DFT results

PBEsol run on Ba2PdSr3 (Immm, orthorhombic), (010) surface, 11.9 Å thick film finished: surface energy = 0.41 J/m²
HSE06 run on In3Ti (I4/mmm, tetragonal), (100) surface, 8.3 Å thick film (remark: doubtful: it includes the strain energy of another functional's geometry) finished: surface energy = 1.10 J/m²
PET-MAD-S 1.6+D3(BJ) (machine-learned potential) run on Cd6HgS5Se2 (R3m), neutral S vacancy (site 5 of 5), 42-atom cell, from the pure elements finished: defect formation energy = 3.13 eV
PET-OMat-S (machine-learned potential) run on La2Rh (R-3m, rhombohedral) finished: lowest optical phonon at the zone centre (negative if imaginary) = 69.25 cm⁻¹